Computed values

Sc4Hf5ZrCo4 (P1, no. 1) was studied in r²SCAN+rVV10 (remark: doubtful: it includes the strain energy of another functional's geometry), where its energy relative to the composition-weighted average of Sc2Zr3Co2 and Sc2Hf3Co2 in their C2/m forms equals 1.284 meV per atom.